Calculated properties

Formula, Case, Theory, Remark, net per-cycle Cu growth at 100 °C [atoms/nm²], net per-cycle Cu growth at 300 °C [atoms/nm²], net per-cycle Cu growth at 400 °C [atoms/nm²]
thermal atomic layer deposition of Cu on Cu(111) using [Cu(Me-amd)]2 followed by HCHO, "doses: 10 Pa for 2 s then 100 Pa for 10 s, with 5 s purges, Me-amd: N,N'-dimethylacetamidinate", a mean-field microkinetic model on optB88-vdW//rev-vdW-DF2 (worse than guessing on published processes), "this model missed its lab check; the precursor already loosens a ligand as it lands; the model has no sink for the precursor's carbon, so any that stays limits growth; unlimited, CVD-like growth from an endless supply of gas", 0.34, 5800, 170000